According to ωB97M-V/C-PCM//B3LYP-D4, the NH3-assisted hydrolysis of the Si–Si bond in the silicon cluster model SiHF2-SiH3 in aqueous solution (3 further explicit waters, etchant at 1 mol/L, associative path) (remark: this method missed its lab check; the change with temperature is unreliable) has a log10 of the per-bond transition state theory rate in s⁻¹ at 80 °C in 1 M etchant of 5.3.
According to G0W0@ωB97X-D3(BJ)//ωB97X-D3(BJ), gaseous AlMe2(NSi2H6) (name: (disilylamido)dimethylaluminium) has a negative of the energy of occupied level 1 relative to vacuum, counted from the highest, degenerate levels grouped of 10.0 eV.
At the RPBE//rev-vdW-DF2 level, an Al-terminated D023-ZrAl3(110) slab with adsorbed atomic H (1.47 nm² cell) (remark: not checked against measurements; the surface itself rearranges) shows an average formation energy per adsorbate at a coverage of 23.8 nm⁻², relative to gas-phase H2 of 0.12 eV.
According to HISS, P on N's site next to interstitial Ga in wurtzite GaN (space group P63mc) (net spin 0 μB at charge +3 and 1 μB at charge +2, in a metastable form at charge +3) (remark: one charge is never the lowest (negative U); this method missed its lab check) has a transition level ε(+2/+3) measured from the VBM of 2.20 eV and a transition level ε(+2/+3) measured down from the CBM of 1.86 eV.